{"formula": "Ta3TeI7", "sg": "P63mc", "case": "sheet, 1 layer", "xc": "r²SCAN+D3(BJ)+SOC", "remark": "doubtful", "me* [m₀]": 1.88}